{"formula": "α-cristobalite SiO2(101) slab with single (Q3) silanols at a coverage of 4.9 nm⁻²", "case": "O atom (in C3MnO3; bonded to C; one of 3 alike) of the adsorbed product of the step O-H* + Mn(MeCp)(CO)3 → O-Mn(CO)3* + MeCpH, θ = 0.61 nm⁻²", "xc": "PBEsol ΔSCF on r2SCAN+rVV10 geometries", "remark": "its lab check passed, but had no case like this; the product may have lower forms", "EB(O 1s) (adsorbate-free surface E_vac = 0, calibrated to one experimental line) [eV]": 538.88, "EB(O 1s) − EB(substrate O 1s) [eV]": 0.94}
{"formula": "bare Ir(111)", "case": "O atom (in C5H7CuO2; bonded to C and Cu; one of 2 alike) of the adsorbed product of the step Cu(acac)2 → Cu(acac)* + acac*, coverage 0.98 per nm²", "xc": "r2SCAN ΔSCF on r2SCAN+rVV10 geometries", "remark": "its lab check passed, but had no case like this; the product may have lower forms", "EB(O 1s) (EF = 0, calibrated to one experimental line) [eV]": 530.98}
{"formula": "Si(100)-(2×1), with one OH and one H on each dimer, and every OH on the same side of the row", "case": "surface O atom (bonded to H and Si, and to Nb of the adsorbate; donating an H bond to O; 0.1 Å below the adsorbate-free surface's top heavy atom) beside intact adsorbed NbCl5, coverage 0.85 per nm²", "xc": "HSE06 ΔSCF on r2SCAN+rVV10 geometries", "remark": "its lab check passed, but had no case like this; the surface is metastable, as it has a lower form", "EB(O 1s) (adsorbate-free surface E_vac = 0, calibrated to one experimental line) [eV]": 537.14}
{"formula": "hydroxylated m-HfO2(-111) with 2.3 terminal OH, 2.3 bridging OH and 2.3 H2O per nm²", "case": "surface O atom (bonded to 2 H and Hf; donating an H bond to O; 0.3 Å below the adsorbate-free surface's top heavy atom) beside reacted HBr (split into Br (on Hf) and H (on O)), θ = 0.76 nm⁻²", "xc": "PBEsol ΔSCF on r2SCAN+rVV10 geometries", "remark": "its lab check passed, but had no case like this; other products may be lower", "EB(O 1s) (adsorbate-free surface E_vac = 0, calibrated to one experimental line) [eV]": 538.29, "EB(O 1s) − EB(substrate O 1s) [eV]": 3.40}
{"formula": "amorphous InGaZnO4 surface at a coverage of 6.9 OH per nm²", "case": "surface O atom (bonded to Zn and Ga, and to Si of the adsorbate; 0.4 Å below the adsorbate-free surface's top heavy atom) beside reacted SiH2(NEt2)2 (turned into C8H23N2Si (with H from the slab, on Ga and O)), θ = 0.43 nm⁻²", "xc": "PBEsol ΔSCF on r2SCAN+rVV10 geometries", "remark": "its lab check passed, but had no case like this; one small patch, and a learned potential made the glass; the surface is metastable, as it has a lower form; other products may be lower", "EB(O 1s) (adsorbate-free surface E_vac = 0, calibrated to one experimental line) [eV]": 535.89, "EB(O 1s) − EB(substrate O 1s) [eV]": 1.25}
{"formula": "β-Si3N4 (0001) with surface densities of 6.0 nm⁻² for OH and 6.0 nm⁻² for NH", "case": "surface O atom (bonded to Si; accepting 3 H bonds from N; level with the adsorbate-free surface's top heavy atom) beside reacted Ta(NtBu)(NEt2)3 (turned into C16H40N4Ta (with H from the slab, with no bond to the surface)), θ = 0.67 nm⁻²", "xc": "HSE06 ΔSCF on r2SCAN+rVV10 geometries", "remark": "its lab check passed, but had no case like this; the surface is metastable, as it has a lower form; other products may be lower", "EB(O 1s) (adsorbate-free surface E_vac = 0, calibrated to one experimental line) [eV]": 534.99}
{"formula": "metal-insulator-metal stack (amorphous Al2O3, W(110) electrodes, O excess of 6.2 atoms/nm²)", "case": "added O atom (bonded to 1 Al at 1.82 Å and 3 W at 2.02 to 2.36 Å; 1.3 Å outside the electrode's outer plane) at interstitial O (1.3 Å outside the electrode's outer plane) in a stack", "xc": "r2SCAN ΔSCF", "remark": "atoms' shifts narrowly missed their lab check; one small model of the interface; the stack has a lower, rebuilt form; the oxide's binding energies are probably too high", "O 1s core-electron binding energy (CEBE) from the Fermi level, with one-line calibration to experiment [eV]": 531.28}
{"formula": "hydroxylated anatase TiO2(001) at a terminal OH coverage of 4.7 nm⁻²", "case": "O atom (bonded to C, and to Ti of the surface) of intact adsorbed butanal, θ = 0.78 nm⁻²", "xc": "HSE06 ΔSCF on r2SCAN+rVV10 geometries", "remark": "the real surface's full reconstruction is left out; at best metastable, as a reacted form is lower; a bond of the surface opens", "EB(O 1s) (adsorbate-free surface E_vac = 0, calibrated to one experimental line) [eV]": 537.03, "EB(O 1s) − EB(substrate O 1s) [eV]": 1.27}